* single gas-phase pair of neutral Se and Br atoms, lowest potential curve found, separated-atom asymptote set to zero: scalar-relativistic Hartree-Fock (remark: not checked against measurements) interatomic potential at 2.2 Å -0.818 eV
* single gas-phase pair of neutral Sc and Ag atoms, lowest potential curve found, separated-atom asymptote set to zero: scalar-relativistic r2SCAN (remark: not checked against measurements) interatomic potential at 2 Å 0.303 eV, interatomic potential at 2.2 Å -0.955 eV, interatomic potential at 2.4 Å -1.521 eV
* single gas-phase pair of neutral He and Pt atoms, lowest potential curve found, separated-atom asymptote set to zero: scalar-relativistic PBE0 (remark: not checked against measurements; lacks spin-orbit coupling, which matters here) interatomic potential at 0.6 Å 140.8 eV, interatomic potential at 0.7 Å 80.33 eV, interatomic potential at 0.8 Å 46.71 eV, interatomic potential at 0.9 Å 27.21 eV, interatomic potential at 1 Å 15.69 eV, interatomic potential at 1.1 Å 8.902 eV
* single gas-phase pair of neutral Ar and Os atoms, lowest potential curve found, separated-atom asymptote set to zero: scalar-relativistic PBE0 (remark: not checked against measurements) interatomic potential at 0.3 Å 7903.6 eV, interatomic potential at 0.35 Å 5290.9 eV, interatomic potential at 0.4 Å 3653.3 eV, interatomic potential at 0.45 Å 2570.9 eV, interatomic potential at 0.5 Å 1849.9 eV, interatomic potential at 0.6 Å 1025.6 eV
* single gas-phase pair of neutral Y and Tl atoms, lowest potential curve found, separated-atom asymptote set to zero: scalar-relativistic r2SCAN (remark: not checked against measurements; lacks spin-orbit coupling, which matters here) interatomic potential at 1.1 Å 180.1 eV, interatomic potential at 1.2 Å 119.7 eV, interatomic potential at 1.3 Å 80.92 eV, interatomic potential at 1.4 Å 55.36 eV, interatomic potential at 1.5 Å 38.12 eV, interatomic potential at 1.6 Å 26.29 eV
* single gas-phase pair of neutral Co and Cd atoms, lowest potential curve found, separated-atom asymptote set to zero: scalar-relativistic Hartree-Fock (remark: not checked against measurements) interatomic potential at 2.2 Å 2.379 eV, interatomic potential at 2.4 Å 1.358 eV
* single gas-phase pair of neutral P and Mo atoms, lowest potential curve found, separated-atom asymptote set to zero: scalar-relativistic MP2 (remark: not checked against measurements; less sure, as one determinant describes the pair poorly) interatomic potential at 1.1 Å 68.04 eV
* an isolated pair of neutral F and Nb atoms, lowest electronic state found, relative to the separate atoms: scalar-relativistic ωB97M-V (remark: not checked against measurements) interatomic potential at 0.2 Å 7073.3 eV, interatomic potential at 0.25 Å 4434.3 eV, interatomic potential at 0.3 Å 2895.1 eV, interatomic potential at 0.35 Å 1966.8 eV, interatomic potential at 0.4 Å 1387.9 eV, interatomic potential at 0.45 Å 1011.9 eV